At the ωB97X-D3(BJ) level, gaseous SiFClI (name: chlorofluoroiodosilyl radical) shows an integrated spin density on the Cl atom (Hirshfeld partitioning) of 0.11 and an integrated spin density on the I atom (Hirshfeld partitioning) of 0.19.
At the ωB97X-D3(BJ) level, gaseous MoOCl(NEtMe)⁻ (doublet, anion of: chloro(ethylmethylamido)oxomolybdenum) shows an integrated spin density on the Cl atom (Hirshfeld partitioning) of 0.06 and a Hirshfeld ρ_spin(NEtMe) of 0.07.